DFT results

We ran DFT-LDA on Cu2NCl in C2 and found that its formation enthalpy is 0.14 eV per atom.

When Re3Mn3In2C2 in Pmmm is calculated with PET-OMat-S (machine-learned potential) (remark: not the ground state), the formation enthalpy is 0.17 eV per atom.

When In2Al4PAs5 in Cm is calculated with MACE-MPA-0 (machine-learned potential), the formation enthalpy is -0.40 eV per atom.

When Ba2PrMn3O9 in P-3c1 is calculated with PBE+U, the formation enthalpy is -2.60 eV per atom.

We ran WC on Tl6VNbO8 in Amm2 (remark: doubtful: it includes the strain energy of another functional's geometry) and found that its formation enthalpy is -1.46 eV per atom.

When ZrCu2Ag in Fm-3m is calculated with SCAN, the formation enthalpy is -0.12 eV per atom.

We ran MACE-MPA-0 (machine-learned potential) on CuMgO2 in P-6m2 and found that its formation enthalpy is -1.68 eV per atom.

When quartz-type gallium arsenate is calculated with SevenNet-l3i5 (machine-learned potential), the formation enthalpy is -1.47 eV per atom. Measurements on GaAsO4 (P3121) find a formation enthalpy of -240.6 kcal/mol (298 K).

We ran DFT (PBE) on NiCu in Cmmm and found that its formation enthalpy is 0.07 eV per atom.

We ran r2SCAN meta-GGA on Pd2PSb2Br in P21 and found that its formation enthalpy is -0.33 eV per atom.

When NdCoAs in Pnma is calculated with DFT (PBE), the formation enthalpy is -0.77 eV per atom.

When Sc3InBN5 in R3m is calculated with revTPSS (remark: doubtful: it includes the strain energy of another functional's geometry), the formation enthalpy is -0.78 eV per atom.

We ran DFT (PBEsol) on Mo4MnFeB4 in P4/m and found that its formation enthalpy is -0.50 eV per atom.

We ran DFT (PBE) on a 2D slab of CaSn3O4 (remark: doubtful: it includes the strain energy of another functional's geometry) and found that its formation enthalpy is -1.56 eV per atom.

We ran PBE+U on NaPbV2F9 in C2/c and found that its formation enthalpy is -3.09 eV per atom.

When WC-type vanadium carbide is calculated with DFT (PBE), the formation enthalpy is -0.14 eV per atom. Measurements on VC (Fm-3m) find a formation enthalpy of -24.35 kcal/mol (298 K, sample of questionable purity and stoichiometry, combustion calorimetry).